Computed values

| Formula | Space group | Method | Remark | Result |
|---|---|---|---|---|
| AgGaTeSe | I212121 | r2SCAN and r2SCAN+rVV10 | signs depend on the cell's orientation | linear electrooptic coefficient r41 (ionic term) -0.84 pm/V; linear electrooptic coefficient r52 (ionic term) -0.69 pm/V; linear electrooptic coefficient r63 (ionic term) -0.19 pm/V |
| SnSiSe4 | P-42c | r2SCAN and r2SCAN+rVV10 | signs depend on the cell's orientation | linear electrooptic coefficient r41 (ionic term) -1.57 pm/V; linear electrooptic coefficient r63 (ionic term) -0.77 pm/V |
| SrZnB2O5 | C2 | r²SCAN | signs depend on the cell's orientation | linear electrooptic coefficient r41 (ionic term) 0.77 pm/V; linear electrooptic coefficient r52 (ionic term) 0.71 pm/V; linear electrooptic coefficient r12 (ionic term) -0.51 pm/V; linear electrooptic coefficient r32 (ionic term) -0.55 pm/V; linear electrooptic coefficient r63 (ionic term) 0.37 pm/V; linear electrooptic coefficient r61 (ionic term) -0.18 pm/V |
| 6H-ZnSe | - | r²SCAN | signs depend on the cell's orientation | linear electrooptic coefficient r33 (ionic term) -0.26 pm/V; linear electrooptic coefficient r13 (ionic term) 0.16 pm/V; linear electrooptic coefficient r51 (ionic term) 0.15 pm/V |
| tetragonal spinel LiZnNbO4 | P4322 | r²SCAN | signs depend on the cell's orientation | linear electrooptic coefficient r41 (ionic term) 0.46 pm/V |
| HgCd3Te4 | I-42m | r2SCAN and r2SCAN+rVV10 | signs depend on the cell's orientation | linear electrooptic coefficient r63 (ionic term) 1.86 pm/V; linear electrooptic coefficient r41 (ionic term) 1.70 pm/V |
| gallosilicate sodalite Na4Ga3Si3O12Cl | - | r²SCAN | signs depend on the cell's orientation | linear electrooptic coefficient r41 (ionic term) -0.19 pm/V |
| MgGaAlTe3Se | P1 | r2SCAN and r2SCAN+rVV10 | signs depend on the cell's orientation | linear electrooptic coefficient r52 (ionic term) -0.68 pm/V; linear electrooptic coefficient r41 (ionic term) -0.62 pm/V; linear electrooptic coefficient r63 (ionic term) 0.04 pm/V; linear electrooptic coefficient r13 (ionic term) 0.36 pm/V; linear electrooptic coefficient r51 (ionic term) 0.36 pm/V; linear electrooptic coefficient r53 (ionic term) -0.21 pm/V |
| CdGeN2 | I-42d | r²SCAN | signs depend on the cell's orientation | linear electrooptic coefficient r41 (ionic term) 0.51 pm/V; linear electrooptic coefficient r63 (ionic term) 0.18 pm/V |
| Ca10V6O25 | P-6 | r²SCAN | signs depend on the cell's orientation | linear electrooptic coefficient r11 (ionic term) 1.46 pm/V; linear electrooptic coefficient r22 (ionic term) -0.91 pm/V |
| AgBi2SbS6 | R3 | r2SCAN and r2SCAN+rVV10 | signs depend on the cell's orientation | linear electrooptic coefficient r33 (ionic term) 3.85 pm/V; linear electrooptic coefficient r22 (ionic term) 4.31 pm/V; linear electrooptic coefficient r13 (ionic term) 5.33 pm/V; linear electrooptic coefficient r11 (ionic term) -2.11 pm/V; linear electrooptic coefficient r51 (ionic term) 3.83 pm/V; linear electrooptic coefficient r41 (ionic term) -1.37 pm/V |
| Tl3TaSe4 | I-43m | r2SCAN and r2SCAN+rVV10 | signs depend on the cell's orientation | linear electrooptic coefficient r41 (ionic term) 0.66 pm/V |
| Ba(ClO3)2 | Fdd2 | r²SCAN | signs depend on the cell's orientation | linear electrooptic coefficient r33 (ionic term) -1.96 pm/V; linear electrooptic coefficient r42 (ionic term) 1.51 pm/V; linear electrooptic coefficient r51 (ionic term) 1.36 pm/V; linear electrooptic coefficient r23 (ionic term) 0.88 pm/V; linear electrooptic coefficient r13 (ionic term) -0.43 pm/V |
| BiO(IO3) | Pca21 | r2SCAN and r2SCAN+rVV10 | signs depend on the cell's orientation | linear electrooptic coefficient r33 (ionic term) 5.40 pm/V; linear electrooptic coefficient r13 (ionic term) 5.17 pm/V; linear electrooptic coefficient r51 (ionic term) 2.93 pm/V; linear electrooptic coefficient r42 (ionic term) -1.57 pm/V; linear electrooptic coefficient r23 (ionic term) -0.32 pm/V |
| ZrS2 | P63mc | r2SCAN and r2SCAN+rVV10 | signs depend on the cell's orientation | linear electrooptic coefficient r33 (ionic term) -0.02 pm/V; linear electrooptic coefficient r51 (ionic term) -1.07 pm/V; linear electrooptic coefficient r13 (ionic term) 0.03 pm/V |
| HoHSe | P-6m2 | r²SCAN | signs depend on the cell's orientation | linear electrooptic coefficient r22 (ionic term) 0.67 pm/V |
| Na2BaSi2O6 | P21 | r²SCAN | signs depend on the cell's orientation | linear electrooptic coefficient r32 (ionic term) 0.53 pm/V; linear electrooptic coefficient r12 (ionic term) -0.30 pm/V; linear electrooptic coefficient r52 (ionic term) 0.30 pm/V; linear electrooptic coefficient r61 (ionic term) -0.15 pm/V; linear electrooptic coefficient r43 (ionic term) 0.20 pm/V; linear electrooptic coefficient r22 (ionic term) 0.00 pm/V |
| As2S5 | Fdd2 | r2SCAN and r2SCAN+rVV10 | signs depend on the cell's orientation | linear electrooptic coefficient r51 (ionic term) -3.33 pm/V; linear electrooptic coefficient r13 (ionic term) -3.35 pm/V; linear electrooptic coefficient r33 (ionic term) -2.32 pm/V; linear electrooptic coefficient r42 (ionic term) 0.31 pm/V; linear electrooptic coefficient r23 (ionic term) 0.13 pm/V |
| AgBS2 | R3c | r²SCAN | signs depend on the cell's orientation | linear electrooptic coefficient r22 (ionic term) -0.32 pm/V; linear electrooptic coefficient r51 (ionic term) 0.60 pm/V; linear electrooptic coefficient r13 (ionic term) -0.04 pm/V; linear electrooptic coefficient r33 (ionic term) -1.36 pm/V |
| zinc-blende CdS | - | r²SCAN | signs depend on the cell's orientation | linear electrooptic coefficient r41 (ionic term) -1.23 pm/V |
| Ag3VSeS3 | R3m | r2SCAN and r2SCAN+rVV10 | signs depend on the cell's orientation | linear electrooptic coefficient r33 (ionic term) -0.01 pm/V; linear electrooptic coefficient r13 (ionic term) 0.03 pm/V; linear electrooptic coefficient r22 (ionic term) -0.02 pm/V; linear electrooptic coefficient r51 (ionic term) -0.24 pm/V |
| Cd5SeS4 | R3m | r2SCAN and r2SCAN+rVV10 | signs depend on the cell's orientation | linear electrooptic coefficient r33 (ionic term) -1.19 pm/V; linear electrooptic coefficient r22 (ionic term) 0.89 pm/V; linear electrooptic coefficient r13 (ionic term) 0.63 pm/V; linear electrooptic coefficient r51 (ionic term) 0.61 pm/V |
| KZn(CO3)F | P-6c2 | r²SCAN | signs depend on the cell's orientation | linear electrooptic coefficient r22 (ionic term) -0.39 pm/V |
| Zn4SeS3 | P-43m | r²SCAN | signs depend on the cell's orientation | linear electrooptic coefficient r41 (ionic term) 0.41 pm/V |
| Ge3(PO4)F3 | P1 | r²SCAN | signs depend on the cell's orientation | linear electrooptic coefficient r13 (ionic term) 3.61 pm/V; linear electrooptic coefficient r31 (ionic term) 2.40 pm/V; linear electrooptic coefficient r62 (ionic term) -2.41 pm/V; linear electrooptic coefficient r42 (ionic term) 1.95 pm/V; linear electrooptic coefficient r11 (ionic term) -2.44 pm/V; linear electrooptic coefficient r12 (ionic term) 1.87 pm/V |
| wurtzite GaP | P63mc | r²SCAN | signs depend on the cell's orientation | linear electrooptic coefficient r33 (ionic term) 0.62 pm/V; linear electrooptic coefficient r13 (ionic term) -0.09 pm/V; linear electrooptic coefficient r51 (ionic term) -0.12 pm/V |
| K2SrP4O12 | I-4 | r²SCAN | signs depend on the cell's orientation | linear electrooptic coefficient r41 (ionic term) 0.81 pm/V; linear electrooptic coefficient r63 (ionic term) 0.58 pm/V; linear electrooptic coefficient r51 (ionic term) -0.06 pm/V; linear electrooptic coefficient r13 (ionic term) 0.27 pm/V |
| Zr2NiRuSb2 | I-42d | r²SCAN | signs depend on the cell's orientation | linear electrooptic coefficient r63 (ionic term) 1.19 pm/V; linear electrooptic coefficient r41 (ionic term) 1.00 pm/V |
| LaBiCu2O2S2 | P4mm | r²SCAN | signs depend on the cell's orientation | linear electrooptic coefficient r51 (ionic term) -15.9 pm/V; linear electrooptic coefficient r13 (ionic term) -3.21 pm/V; linear electrooptic coefficient r33 (ionic term) -1.81 pm/V |
| CuAlTeSe | Cc | r²SCAN | signs depend on the cell's orientation | linear electrooptic coefficient r42 (ionic term) -0.47 pm/V; linear electrooptic coefficient r51 (ionic term) 0.47 pm/V; linear electrooptic coefficient r23 (ionic term) -0.30 pm/V; linear electrooptic coefficient r13 (ionic term) 0.32 pm/V; linear electrooptic coefficient r53 (ionic term) 0.31 pm/V; linear electrooptic coefficient r31 (ionic term) -0.07 pm/V |
| cubic BAs | - | r²SCAN | signs depend on the cell's orientation | linear electrooptic coefficient r41 (ionic term) -0.16 pm/V |
| TeO2 | Ima2 | r²SCAN | signs depend on the cell's orientation | linear electrooptic coefficient r51 (ionic term) 3.08 pm/V; linear electrooptic coefficient r33 (ionic term) 2.15 pm/V; linear electrooptic coefficient r23 (ionic term) -1.27 pm/V; linear electrooptic coefficient r13 (ionic term) -0.30 pm/V; linear electrooptic coefficient r42 (ionic term) -0.23 pm/V |